First-principles data

When the reaction Mo(PhEt)2 → Mo(PhEt)* + PhEt (Mo(PhEt)2 = bis(ethylbenzene)molybdenum) on methylated amorphous SiO2 with 2.8 × 10¹⁴ Si-CH3/cm² and 1.4 × 10¹⁴ OH/cm² (SiOCH model) (at a gas pressure of 10 Pa, in a 1.45 nm² simulation cell) is calculated with transition-state theory on optB88-vdW//r2SCAN+rVV10 (remark: r2SCAN+rVV10 missed its lab check on sticking probabilities; a higher saddle may lie on the way; a lower path may exist; an approximate top, which may be no true saddle; one patch of a glass that a learned potential made; the saddle covers only part of the step; the saddle may be that of another motion; the slab may have a lower form), the log10 of the net rate per site in s⁻¹, ignoring competing reactions (150 °C) is -19.5, the log10 of the net rate per site in s⁻¹, ignoring competing reactions (250 °C) is -15.0, the log10 of the net rate per site in s⁻¹, ignoring competing reactions (350 °C) is -12.0 and the log10 of the net rate per site in s⁻¹, ignoring competing reactions (450 °C) is -10.0.

When the reaction O-H* + GaMe3 → O-GaMe2* + CH4 (GaMe3 = trimethylgallium) at a full inhibitor layer of (dimethylamino)trimethylsilane (bound by SiMe3(NMe2) + H* → SiC3H9* + C2H7N; 2.5 per nm²), less one molecule per cell, on a-HfO2 with an OH site density of 6.7 sites/nm² (at a gas pressure of 10 Pa, in a 1.19 nm² simulation cell) is calculated with transition-state theory on optB88-vdW//r2SCAN+rVV10 (remark: not checked against measurements; one patch of a glass that a learned potential made; with estimated vibrations), the log10 of the net rate per site in s⁻¹, ignoring competing reactions (150 °C) is 4.4, the log10 of the net rate per site in s⁻¹, ignoring competing reactions (250 °C) is 4.2 and the log10 of the net rate per site in s⁻¹, ignoring competing reactions (350 °C) is 3.6.